According to DD-RSH-CAM, Mn at an interstitial site in ordered Hf$_{0.5}$Zr$_{0.5}$O$_2$ (No. 65) has a minimum Mn–O interatomic distance in charge state -1 of 2.02 angstrom and a minimum Mn–O interatomic distance in charge state -3 of 2.03 angstrom.